Simulation summary

| Formula | Space group | Functional | Si–neighbour distance averaged over the 5 closest atoms [angstrom] |
|---|---|---|---|
| Ca3Au6Si2Ge4 | Fmm2 | DFT (PBEsol) | 2.483 |